According to r²SCAN + Landauer transport, F at the Σ = 9 (114)[1-10] symmetric tilt grain boundary in fcc Cu (dopant on Cu site, 0.92 dopant atoms/nm²) (remark: this method missed its lab check on pure metals' clean boundaries; a lower structure may exist; may not be converged) has an impurity-induced excess boundary resistance (resistance × area) of 0.056 fΩ m², a specific resistance (resistance × area) of 0.174 fΩ m², an average probability of electron reflection of 16.5 % and a Landauer G/A of 0.9460 ×10¹⁵ S/m².